First-principles data

At the r2SCAN level, an In atom (neighbours O at 2.07, 2.12, 2.16, 2.26 and 2.40 Å; nearest metal Ga at 2.85 Å; 2.25 Å from the defect) at an O vacancy (charge +1; the missing O was bonded to 1 In and 2 Ga; nearest metals Ga at 1.8 Å, In at 2.3 Å, Ga at 3.0 Å, Zn at 3.1 Å and Ga at 3.4 Å) in amorphous 1:1:2 indium-gallium-zinc oxide (remark: a learned potential made the glass; it may ionize in a larger cell; this form is never the stable one in HSE06) shows an integrated s spin density within the atom's PAW sphere of 0.035 electrons, a p-projected spin density integrated over the atomic PAW sphere of 0.024 electrons and a d component of the site-projected spin magnetisation (PAW sphere) of 0.009 electrons.

At the r2SCAN on r2SCAN+rVV10 geometries level, an O atom (bonded to 2 O) of intact adsorbed O3 on Si0.5Ge0.5(100)-(2×1), with one H on each dimer atom (coverage 0.82 per nm²) (remark: one random arrangement of the alloy; at best metastable, as a reacted form is lower; a bond of the surface opens; less sure, as electrons probably drifted into a level that the hole pulls down) shows a Bader charge of O with the core hole (hole charge included) of -0.01 e and a screening electrons gained by the adsorbate with the core hole (Bader count, which overstates charge transfer) of 0.62.

According to B3LYP-D4/C-PCM with no outer waters, the uncharged aqueous species [TiO(NO3)(OH)(H2O)3] (distorted octahedral, singlet, ligand bound by 1 O; ligand, in any protonation state: nitrate) has a bond length between Ti and the ligand O atom of 2.244 Å, a Ti–O_oxo distance of 1.641 Å, a bond distance between titanium and the hydroxyl oxygen of 1.853 Å, a minimum Ti–O(H2O) bond distance of 2.111 Å and a longest Ti–O(aqua) distance of 2.419 Å.

According to HSE06 on r2SCAN geometries, an In atom (neighbours O at 2.07, 2.11, 2.13, 2.21, 2.24 and 2.35 Å; nearest metal Zn at 3.06 Å; 2.6 Å from the defect) at interstitial H (charge +1; as a hydroxyl; nearest metals Zn at 2.3 Å, In at 2.6 Å, In at 2.6 Å, Zn at 2.6 Å and In at 2.9 Å) in amorphous oxide of In and Zn in the atomic ratio 2:1 (remark: such values missed their lab check, which had only other elements; a learned potential made the glass) has a nuclear quadrupole interaction constant C_Q(¹¹⁵In) of 220 MHz and a quadrupolar asymmetry parameter ηQ of 0.62.

According to rev-vdW-DF2 on r2SCAN+rVV10 geometries, one Ir atom on free-standing monolayer 1H-MoS2 with a 21.8° tilt boundary of pentagons and heptagons, with Mo-Mo bonds (remark: the same calculation in r2SCAN+rVV10 missed its lab check) has a depth of the deepest binding site below the free-atom energy (positive if bound) of 6.50 eV, a transition-state energy for penetration relative to the free atom of -5.41 eV, an energy of the most strongly bound site measured from the adatom state on the pristine sheet of -3.05 eV and a transition-state energy for passing through the sheet, relative to an adatom on the pristine sheet of -1.95 eV.

At the HSE06 level, interstitial Mg in C [Fd-3m] (remark: this charge state isn't settled) shows a closest magnesium–carbon distance, charge state -1 of 1.82 Å and a closest magnesium–carbon distance, charge state -2 of 1.81 Å.

According to ωB97M(2)//PBE0-D3(BJ), the gas-phase reaction TiMe(NMe2)3 → Ti(NMe2)3 + Me has an enthalpy of bond dissociation at 298 K of 280.9 kJ/mol.

At the r2SCAN level, Si3N4 [No. 176] (β-Si3N4 prototype, uniaxial strain εzz with z ⊥ (10-10), εxx = εyy = εxy = 0) shows a small-strain constrained modulus of 441 GPa.